1. tetragonal NiCoMoS₄ (space group #82): r2SCAN+rVV10 (remark: the magnetic order is undecided) maximum local moment m_max 2.05 μB, saturation magnetisation μ_0M_s 0.11 T, spin polarization ratio at the Fermi energy (absolute value) 61 %, ferromagnetic stabilization energy relative to the lowest competing magnetic order 1 meV per magnetic atom
2. rhombohedral MnPdF₄ (space group #148): r2SCAN+U bulk modulus 112 GPa